Calculated properties

one Hf atom on free-standing graphene with a 21.8° tilt boundary of pentagons and heptagons, where it lands by r2SCAN+rVV10 (remark: the spin state depends on the k-mesh) → Hirshfeld moment on Hf 1.07 μ_B, total spin moment of the cell 1.93 μ_B
single Hf atom on S-deficient freestanding monolayer 1T-ZrS2, one S atom removed from the top surface, at the first-order saddle point of the penetration path by r2SCAN+rVV10 (remark: the spin state depends on the k-mesh) → Hirshfeld moment on Hf 0.00 μ_B, total spin moment of the cell 2 μ_B